First-principles data

At the HSE06 (partly with r2SCAN force constants) + T-matrix and Boltzmann transport level, interstitial W in zinc-blende GeSi [F-43m] (ordered model, neutral, 1e20 defects/cm³) (remark: the same calculation in r2SCAN missed its lab check; from a small supercell, whose images affect the defect strongly; the real, disordered material conducts heat much less well) shows an average defect scattering rate of 0.5 THz phonons from the force-constant difference alone of 0.0090 ns⁻¹, an average defect scattering rate of 1 THz phonons from the force-constant difference alone of 0.18 ns⁻¹, an average defect scattering rate of 1.5 THz phonons from the force-constant difference alone of 1.4 ns⁻¹, an average defect scattering rate of 2 THz phonons from the force-constant difference alone of 14 ns⁻¹, an average defect scattering rate of 3 THz phonons from the force-constant difference alone of 120 ns⁻¹ and an average defect scattering rate of 4 THz phonons from the force-constant difference alone of 120 ns⁻¹.
At the r2SCAN on an unrelaxed geometry taken from a crystal level, gaseous Cu(C8H13N2)2 (C8H13N2 has SMILES CN=C(C)C=C1CCC[N-]1) (from the crystal with space group Pbca, 8 formula units per primitive cell, an ordered model of a disordered crystal) shows an energy of the S = 3/2 state relative to the S = 1/2 state of 252 kJ/mol.
According to HSE06 on r2SCAN geometries, an O atom (bonded to 4 In at 2.10 to 2.31 Å) (the lower in coupling of 2 such) in amorphous oxide of In and Ga in the atomic ratio 3:1 (defect-free, melt-quenched sample 4) (remark: such values missed their lab check; a learned potential made the glass) has an oxygen-17 quadrupolar coupling C_Q of -2.28 MHz.
According to r2SCAN-D4/SMD//B3LYP-D4 with no outer waters, the aqueous conversion of [MoO3(C2H3O2)(OH)]²⁻ (distorted trigonal bipyramidal, singlet, ligand bound by 1 carboxyl O) to [MoO3(C2H3O2)(OH)(H2O)]²⁻ (octahedral, singlet, ligand bound by 1 carboxyl O) (balanced by liquid water; ligand, in any protonation state: acetate) (remark: not checked against measurements) has a Gibbs energy change under standard-state conditions at 25 °C of 11.6 kJ mol⁻¹.
According to rev-vdW-DF2//r2SCAN+rVV10, the reaction Ru(EtCp)* + H2 → RuH* + EtCpH on amorphous SiO2 with 4.1 OH per nm², carrying the product of O-H* + Ru(EtCp)(dmpd) → O-Ru(EtCp)* + Hdmpd (1.45 nm² of surface per supercell) (remark: not checked against measurements; a structure isn't fully relaxed; one patch of a glass that a learned potential made; the precursor's own reaction is doubtful; the reference surface isn't in its lowest form; the reference surface relaxed to a lower form; the slab has a lower form) has a net reaction energy with reactants and products at infinite separation of 3.80 eV and a desorption energy E_des of the gas-phase product of 3.82 eV.
At the transition-state theory on PBEsol level, a single Cu adatom on the Cu_0.75Mn_0.25 surface alloy on Cu(100) (alloyed in the top layer only) (remark: not checked against measurements; the added element's arrangement is assumed; the prefactor is assumed, and may be tenfold off) shows a rate per path of the adatom exchange mechanism with a surface-layer atom at 25 °C of 0.00049 s⁻¹, a rate per path of the adatom exchange mechanism with a surface-layer atom at 100 °C of 0.76 s⁻¹, a rate per path of the adatom exchange mechanism with a surface-layer atom at 250 °C of 3400 s⁻¹ and a rate per path of the adatom exchange mechanism with a surface-layer atom at 400 °C of 350000 s⁻¹.
At the PBEsol on r2SCAN geometries level, Si diffusing by the vacancy mechanism in ditantalum carbide [P-3m1] (Ta-site species + V_Ta pair, chemical-potential range cut off by elemental precipitation or spontaneous vacancies, stability against other compounds not imposed) (remark: the same calculation in r2SCAN missed its lab check; diffusion in real samples may be far faster) shows a Ta-rich activation energy for diffusion via equilibrium vacancies of 8.31 eV and a C-rich activation energy for diffusion via equilibrium vacancies of 7.31 eV.
According to HSE06 on r2SCAN geometries, a Zn atom (bonded to 4 O; 3.92 Å from the defect) at interstitial H (charge -1; as H on metal; nearest metals In at 1.9 Å, In at 2.0 Å, Zn at 3.1 Å, Zn at 3.2 Å and In at 3.3 Å) in amorphous In-Ga-Zn oxide (In:Ga:Zn = 2:1:2) (remark: such values missed their lab check; a learned potential made the glass; the structure isn't a minimum in HSE06; usually not the lowest form at this charge) has a ⁶⁷Zn quadrupole coupling C_Q (eQV_zz/h) of 27.8 MHz.
According to LAK ΔSCF on r2SCAN geometries, a Ga atom (neighbours O at 1.81, 1.81 and 1.87 Å; H at 1.66 Å; nearest metal Zn at 3.03 Å; 1.66 Å from the defect) at an O vacancy holding one H (charge +1; as H on metal; the missing O was bonded to 2 In and 1 Ga; nearest metals Ga at 2.0 Å, In at 2.1 Å, In at 2.7 Å, Ga at 3.0 Å and Zn at 3.3 Å) in InGaZnO4 (amorphous, low density, 5.53 g/cm³) (remark: not checked against measurements; a learned potential made the glass; without the cell's charged background, about 0.2 eV higher per unit of positive charge) has a ΔBE(Ga 2p) relative to the Ga mean in the defect-free film of 0.15 eV.
At the r2SCAN+rVV10 level, SiH4 on Ge(100)-(2×1) bearing a SH–H pair on every dimer in the same-side (non-alternating) arrangement along the row (undissociated, 0.78 molecules/nm²) shows a d_min(Si_ads···H_surf), nonbonded of 2.88 Å and a largest change in Si-H bond length on adsorption of 0.003 Å.
According to rev-vdW-DF2//r2SCAN+rVV10, SiMe3(NMe2) adsorbed on hydroxylated rutile SnO2(110), with 4.7 terminal OH and 4.7 bridging OH per nm² (undissociated, 0.78 molecules/nm²) (remark: not checked against measurements; depends on the slab's thickness) has a ΔE_ads (negative means binding) of -0.72 eV.
At the harmonic transition-state theory on RPBE//rev-vdW-DF2 level, NO* → N* + O* on Si-terminated CoSi2(111) (remark: the surface itself rearranges) shows a log10 of the reverse rate constant in s⁻¹ at 300 °C, per site at unit coverages of -1.1.
According to r2SCAN with spin–orbit coupling + Boltzmann transport with a constant mean free path, MgCo6Ge6 [P6/mmm] (DFT-r2SCAN optimised crystal structure) (remark: the same calculation in r2SCAN missed its lab check; so anisotropic that a polycrystal's value can lie far from the mean) has an ordinary R_H (B ∥ a, B → 0, 295 K) of 3.29 ×10⁻¹⁰ m³/C, a low-field ordinary Hall coefficient R_H at 295 K for B ∥ c of -8.54 ×10⁻¹⁰ m³/C and an ordinary Hall effect (OHE) coefficient averaged over orientations at 295 K (weak field, negative for electrons) of -0.655 ×10⁻¹⁰ m³/C.
According to ωB97M-V/SMD//B3LYP-D4, the aqueous oxidation of the Si-C bond of SiF3-CH3 (a cluster model of a low-k organosilicate) by HO2⁻ (with 3 extra water molecules treated explicitly, 1 mol L⁻¹ etchant, oxidation via a multistep mechanism) (remark: this method missed its lab check; B3LYP-D4 and ωB97M-V disagree, so the saddle may be misplaced; probably too high, as this functional overestimates saddles with a long O-O bond) has an overall free-energy barrier ΔG‡ (25 °C, largest climb from the reactants or any earlier minimum, even an off-pathway one) of 134.8 kJ mol⁻¹, a log10 of the per-bond transition state theory rate in s⁻¹ at 25 °C in 1 M etchant of -10.8 and an Eyring log(k_2/M⁻¹ s⁻¹) per bond at 25 °C and infinite dilution of -3.6.
According to transition-state theory on rev-vdW-DF2//r2SCAN+rVV10, the reaction PhPO3H2 → C6H6O3P* + H* (by O-H scission; PhPO3H2 = phenylphosphonic acid) on amorphous HfO2 with 6.7 OH per nm² (1.19 nm² cell, gas at 10 Pa) (remark: this method missed its lab check on sticking probabilities; no saddle was found; one patch of a glass that a learned potential made; the product can fall back, so it assumes a further step that takes 1 s) has a log10 of the net turnover frequency in s⁻¹ at 150 °C, neglecting competing reactions of 4.3, a log10 of the net turnover frequency in s⁻¹ at 250 °C, neglecting competing reactions of 4.0, a log10 of the net turnover frequency in s⁻¹ at 350 °C, neglecting competing reactions of 0.9 and a log10 of the net turnover frequency in s⁻¹ at 450 °C, neglecting competing reactions of -1.6.
According to B2GP-PLYP-D3(BJ)//ωB97X-D3(BJ), the gas-phase dissociation Si(vinyl)Cl2 → Si(vinyl)Cl + Cl (remark: not checked against measurements) has a BDE(0 K) of 3.23 eV.
At the HSE06 hybrid DFT level, O on N's site next to a vacancy of N in wurtzite GaN [P63mc] (in the lowest form on its migration path) (remark: the pair may not be bound; a rival form or path lies close; not checked against measurements) shows an algebraically smallest eigenvalue of P_ij, the elastic dipole tensor, in the +2 charge state with E_F at the valence-band edge (positive if the crystal expands) of -2.8 eV, a median eigenvalue of P_ij for q = +2 and E_F = E_v (positive = lattice expansion) of 1.4 eV and a largest eigenvalue of the defect force-dipole tensor at charge +2, with the Fermi level at the valence band edge (positive when the defect expands the lattice) of 2.2 eV.
According to r2SCAN+rVV10//rev-vdW-DF2, RuCl(CO)* → RuCl* + CO* on I-precovered, Al-terminated RuAl(100) (5.6 I/nm²) (slab area 1.07 × 10⁻¹⁴ cm² per cell) (remark: the same calculation in rev-vdW-DF2 missed its lab check on clean surfaces' barriers; the barrier may be too high, as the path starts above the reactants' lowest state; the saddle has no imaginary mode on a rigid slab; the surface itself rearranges) has an activation barrier relative to the adsorbed reactant of 1.88 eV and a ΔΔE_TS (covered − clean, each vs. gas phase) of 0.78 eV.
At the HSE06-D3//r2SCAN+rVV10 level, adsorption structure of C2H2 on bare, non-hydroxylated α-Al2O3(0001) (undissociated, 0.73 molecules/nm²) shows a ΔE_ads (negative means binding) of -1.19 eV.
According to r2SCAN+rVV10, wurtzite GaN with In on 33.3% of the cation sites ((0001) film at -1% biaxial strain, one quasi-random Ga32In16N48 cell) has a Q_Bader(Ga), mean of 1.66 e, a Q_Bader(In), mean of 1.56 e and a Q_Bader(N), mean of -1.63 e.
According to r2SCAN+rVV10, one Sn atom on a free-standing 1H-MoS2 monolayer with an S tetravacancy, two adjacent sites vacant in both the top and bottom faces (adsorbed state, 77-atom supercell of the sheet) has an absolute HOMO level on the vacuum scale, atom side of -5.80 eV and a lowest unoccupied level relative to vacuum on the atom side of -5.16 eV.
At the rev-vdW-DF2 level, adsorbed Mo(NH3)Cl4 on β-phase Mo2N(001) with a mixed Mo–N termination shows a d_min(Mo_ads-Mo_surf) of 2.89 Å, a d_min(Cl–Mo), adsorbate Cl to surface Mo of 2.47 Å, a d_max(Mo-Cl) within the adsorbate of 2.46 Å, a d_Mo–N of the adsorbed species of 2.27 Å and a d_N–H of the adsorbed species of 1.02 Å.
According to PBEsol on r2SCAN+rVV10 geometries, (Al, Ta) co-doped rutile TiO2 with 1 Al and 1 Ta on Ti sites in 8 formula units ((110) layer lattice-matched by strain to SnO2, lowest in energy of the arrangements tried, Cm space group, parent rutile cell axes with a ≤ b) (remark: not checked against measurements; functionals give different space groups; for one orientation of the dopants) has an average BEC of Ti along a of 5.60 e, an average Born dynamical charge of Ti along b of 5.60 e, a mean Ti Born charge Z* parallel to the c axis of 5.93 e, an average BEC of Al along a of 3.68 e, an average Born dynamical charge of Al along b of 3.68 e and a mean Al Born charge Z* parallel to the c axis of 4.19 e.
At the B2GP-PLYP-D3(BJ)//ωB97X-D3(BJ) level, gaseous CoCp(CO) (name: carbonyl(cyclopentadienyl)cobalt) (remark: not checked against measurements) shows an EA (adiabatic) of 0.35 eV.
At the r2SCAN (VASP) level, As vacancy at an APB lying on the (110) plane in gallium monoarsenide [F-43m] (slid along the fault plane from the ideal geometry, net charge +1, vs. the equivalent bulk site) (remark: not checked against measurements; the reference site may not be converged) shows a relative energy of the site adjacent to 1 As and 3 Ga atoms at a distance of 1.1 Å from the middle of the fault of -0.943 eV, a segregation energy at a site with 4 gallium neighbours, 3.0 Å from the fault centre of -0.200 eV, a segregation energy at a site with 4 gallium neighbours, 5.0 Å from the fault centre of -0.023 eV and a segregation energy at a site with 4 gallium neighbours, 7.0 Å from the fault centre of -0.069 eV.
According to r2SCAN-D4//ωB97X-D3(BJ), GaI⁺ formation from gas-phase GaBrI (e⁻ + GaBrI → GaI⁺ + Br + 2e⁻) (remark: not checked against measurements) has a 0 K thermochemical limit for the reaction of 10.96 eV.
According to scalar-relativistic PBE0, an isolated neutral Ti–Sn atom pair (lowest electronic state found, head-on collision, vs. center-of-mass energy) (remark: not checked against measurements) has a turning-point distance for a collision energy of 1 eV of 2.038 Å, a turning-point distance for a collision energy of 3 eV of 1.903 Å, a turning-point distance for a collision energy of 10 eV of 1.670 Å, a turning-point distance for a collision energy of 30 eV of 1.414 Å, a turning-point distance for a collision energy of 100 eV of 1.117 Å and a turning-point distance for a collision energy of 300 eV of 0.845 Å.
At the CCSD(T)//ωB97X-D3(BJ) level, the GaI2 + I⁺ + 2e⁻ channel in the electron ionization of gas-phase GaI3 (remark: not checked against measurements) shows a 0 K thermochemical limit for the reaction of 13.02 eV.
According to r2SCAN ΔSCF on r2SCAN+rVV10 geometries, a surface Ti atom (bonded to 8 Si, and to N of the adsorbate; 0.1 Å above the adsorbate-free surface's top heavy atom) beside intact adsorbed NMe3 on clean C54-TiSi2(001) slab (adsorption density 0.64 nm⁻²) (remark: its lab check passed, but had no case like this; the thin slab distorts; the surface is metastable, as it has a lower form) has a binding energy offset of the titanium 2p3/2 photoemission peak from the substrate's own peak of 0.74 eV, a Ti 2p3/2 initial-state shift vs. the substrate line of 1.13 eV and a screening component of the substrate-referenced titanium 2p3/2 binding-energy shift of -0.39 eV.
At the DFT (PBEsol) level, skutterudite LaPt4Ge12 (DFT-r2SCAN optimised crystal structure) shows an average Fermi velocity of 4.47 ×10⁵ m/s.
According to RPBE on rescaled r2SCAN geometries, interstitial H in TaC [Fm-3m] (under 1 bar of H2, if no compound forms) (remark: not checked against measurements) has a log10 of the hydrogen solubility (atoms per host atom) at 100 °C of -35.0, a log10 of the hydrogen solubility (atoms per host atom) at 400 °C of -20.8 and a log10 of the hydrogen solubility (atoms per host atom) at 800 °C of -14.2.
According to PBE0-D3(BJ), the gas-phase reaction VO(OiPr)3 + HF → VOF(OiPr)2 + iPrOH (remark: not checked against measurements) has a ΔrH(298 K) of -18.3 kJ mol⁻¹ and an entropy of reaction, ΔS_rxn (T = 298 K, P = 1 bar) of 66 J/(mol K).